Computed values

- baddeleyite-type hafnia, Ba_{Hf}–Cu_{i} pair, charge +1, spin 1, about C1 symmetry, nucleus: Cu with 4 O at 1.90 to 1.93 Å and 2 Hf at 2.55 to 2.56 Å, part of the defect and with the most spin: r²SCAN on HSE06 geometries (remark: not checked against measurements) quadrupole coupling eQVzz/h of ⁶³Cu 9.55 MHz